compound  space group  method  result
SrMg2In  F-43m  HSE  Voigt–Reuss–Hill shear modulus 17.86 GPa; polycrystalline Young's modulus (Hill) 45.16 GPa; elastic stiffness constant C11 46.86 GPa; elastic stiffness constant C12 24.38 GPa; elastic stiffness constant C44 24.37 GPa; Voigt-Reuss-Hill Poisson ratio ν_VRH 0.264
In2GaAl2Sb5  Imm2  PET-OMat-S (machine-learned potential)  Voigt–Reuss–Hill shear modulus 22.88 GPa; polycrystalline Young's modulus (Hill) 58.17 GPa; Voigt-Reuss-Hill Poisson ratio ν_VRH 0.271; calculated Vickers hardness (empirical relation) 3.455 GPa; polycrystalline longitudinal elastic wave velocity v_l 3.853 km s⁻¹; isotropic aggregate V_S 2.159 km s⁻¹
NaAlSe2O8  C2/m  GGA-PBEsol  Voigt–Reuss–Hill shear modulus 29.87 GPa; polycrystalline Young's modulus (Hill) 71.69 GPa; Voigt-Reuss-Hill Poisson ratio ν_VRH 0.200; polycrystalline longitudinal elastic wave velocity v_l 4.700 km s⁻¹; isotropic aggregate V_S 2.879 km s⁻¹
Zr4CuPd3Al4  P2/m  SevenNet-l3i5 (machine-learned potential)  Voigt–Reuss–Hill shear modulus 51.87 GPa; polycrystalline Young's modulus (Hill) 137.3 GPa; highest Gamma-point phonon wavenumber of the calculated cell 429.4 cm⁻¹; ΔE_mix vs. Imma ZrCuAl and Imma ZrPdAl -4.568 meV atom⁻¹; Voigt-Reuss-Hill Poisson ratio ν_VRH 0.324; polycrystalline longitudinal elastic wave velocity v_l 5.377 km s⁻¹
Cd4Al  Immm  PET-OMAD-S (machine-learned potential)  Voigt–Reuss–Hill shear modulus 10.30 GPa; polycrystalline Young's modulus (Hill) 29.12 GPa; Voigt-Reuss-Hill Poisson ratio ν_VRH 0.413; polycrystalline longitudinal elastic wave velocity v_l 2.997 km s⁻¹; isotropic aggregate V_S 1.151 km s⁻¹; Θ_D (elastic) 142.3 K
AuCu2  Immm  PET-OMAD-S (machine-learned potential)  Voigt–Reuss–Hill shear modulus 39.79 GPa; polycrystalline Young's modulus (Hill) 109.9 GPa; Voigt-Reuss-Hill Poisson ratio ν_VRH 0.381; polycrystalline longitudinal elastic wave velocity v_l 3.916 km s⁻¹; isotropic aggregate V_S 1.717 km s⁻¹; Θ_D (elastic) 243.7 K
Zr6PtPd  Pm-3  MACE-MPA-0 (machine-learned potential)  Voigt–Reuss–Hill shear modulus 29.40 GPa; polycrystalline Young's modulus (Hill) 82.07 GPa; elastic stiffness constant C11 182.2 GPa; elastic stiffness constant C12 106.2 GPa; elastic stiffness constant C44 24.73 GPa; Voigt-Reuss-Hill Poisson ratio ν_VRH 0.396
HfRuFeAl  F-43m  PET-OMat-S (machine-learned potential)  Voigt–Reuss–Hill shear modulus 78.29 GPa; polycrystalline Young's modulus (Hill) 203.8 GPa; elastic stiffness constant C11 270.9 GPa; elastic stiffness constant C12 121.7 GPa; elastic stiffness constant C44 80.85 GPa; Voigt-Reuss-Hill Poisson ratio ν_VRH 0.302